Simulation summary

crystal	system	method	remark	¹⁷O NMR quadrupolar coupling parameter C_Q [MHz]
amorphous InGaZnO4 generated with a cooling rate of 270 K/ps	O atom (bonded to 2 Ga and 1 Zn; 1.57 Å from the defect) at interstitial H (charge -1; as a hydroxyl; nearest metals Ga at 2.3 Å, Ga at 2.6 Å, In at 2.9 Å, Ga at 2.9 Å and Zn at 3.0 Å)	HSE06 on r²SCAN geometries	such values missed their lab check; a learned potential made the glass; metals trap two of the electrons, and in HSE06 such forms are almost never as stable as charge +1; includes a lasting rearrangement of the glass	-2.49